Calculations on MgVBr4 (space group P2/m) with vdW-DF-cx yield a net spin moment of 0.50 μB per atom.
With WC, we obtain for rock-salt chromium monocarbide (ε_biax = +1.6% in the (110) plane) a net spin moment of 0.71 μB per atom.
Calculations on B2 MnPd (space group Pm-3m) with rVV10 (remark: not the ground state) yield a net spin moment of 2.19 μB per atom.
Calculations on orthorhombic GdGaAl3 (space group Fmm2) with HISS yield a net spin moment of 1.45 μB per atom.
With r2SCAN+D3(BJ), we obtain for orthorhombic V2HfWS8 (space group Pmm2) (in the V2TiWS8 lattice) a net spin moment of 0.14 μB per atom.
Calculations on Gd2Co2SiGe5 (space group Amm2) with DFT-PBEsol yield a net spin moment of 1.37 μB per atom.
With DFT-r2SCAN, we obtain for rhombohedral CrPdFe3Ni (space group R3m) a net spin moment of 2.26 μB per atom.
Calculations on trigonal SrCuO6I (space group P312) (under uniaxial strain of -0.75% in the [1-100] direction) with r2SCAN+D4 yield a net spin moment of 0.22 μB per atom.
With DFT-r2SCAN, we obtain for cubic Co3Ge (space group Pm-3m) a net spin moment of 1.20 μB per atom.
With AM05, we obtain for orthorhombic VCrPt4 (space group Pmmm) (under uniaxial strain of +3% in the [010] direction) a net spin moment of 0.22 μB per atom.
Calculations on rhombohedral KRhF6 (space group R-3) (at p = 20 GPa) with WC yield a net spin moment of 0.25 μB per atom.
With vdW-DF-cx, we obtain for tetragonal MnZnO2 (space group P-4m2) a net spin moment of 1.25 μB per atom.
Calculations on tetragonal Ru2FePd5 (space group I4/mmm) with DFT-HSE06 (remark: not the ground state) yield a net spin moment of 1.23 μB per atom.
With DFT (LDA), we obtain for rhombohedral Ba2Co2Zn (space group R-3m) a net spin moment of 0.39 μB per atom.
Calculations on rhombohedral KFeF6 (space group R-3m) with DFT-HSE06 yield a net spin moment of 0.38 μB per atom.
Calculations on cubic MnRu2Bi (space group Fm-3m) with OFR2 yield a net spin moment of 1.01 μB per atom.
Calculations on TaFeCoPb (space group F-43m) with DFT-HSE06 yield a net spin moment of 0.67 μB per atom.
With HSE06+D3(BJ), we obtain for trigonal VSnS2Se2 (space group P-3m1) (ε_biax = -2% in the (0001) plane) a net spin moment of 0.17 μB per atom.
Calculations on ZrWCoSi2 (space group I-4m2) with AM05 yield a net spin moment of 0.22 μB per atom.
Calculations on Co4S3OCl4 (space group P3m1) (on the lattice of Ir4S3OCl4) with rVV10 yield a net spin moment of 0.00 μB per atom.
With HSE03, we obtain for barium monoferrite (BaFe2S4) (space group I4/m) a net spin moment of 0.00 μB per atom.
With PBEsol+SOC, we obtain for rhombohedral ZrMoTiTe6 (space group R3) a net spin moment of 0.13 μB per atom.
With WC, we obtain for orthorhombic FeAu5 (space group Cmmm) (in the PdAu5 lattice) a net spin moment of 0.54 μB per atom.
With DFT-PBEsol, we obtain for orthorhombic Ti3TaO7 (space group C2221) a net spin moment of 0.09 μB per atom.
With DFT (LDA), we obtain for trigonal TiVTaS6 (space group P3m1) a net spin moment of 0.08 μB per atom.
With WC, we obtain for tetragonal manganese aluminum (space group P4/mmm) a net spin moment of 0.91 μB per atom.
With DFT-HSE06, we obtain for manganese aluminum boride MAB phase (uniaxial strain ∥ [100]: +2%, transverse dimensions constant) a net spin moment of 0.20 μB per atom.
Calculations on monoclinic RbFeSe2 (space group C2/c) (ε_biax = +1.6% in the (010) plane) with DFT-HSE06 yield a net spin moment of 0.00 μB per atom.
With DFT-PBEsol, we obtain for tetragonal Co4Pt (space group I4/m) a net spin moment of 1.39 μB per atom.
With DFT (LDA), we obtain for cubic Co8N (space group Fm-3m) (strained +1.5% in shear between [001] and [110]) a net spin moment of 1.18 μB per atom.
With AM05, we obtain for orthorhombic MgMnPt2 (space group Pmmm) a net spin moment of 0.00 μB per atom.
With DFT-PBEsol, we obtain for YFe2GeSi (space group I4mm) a net spin moment of 0.07 μB per atom.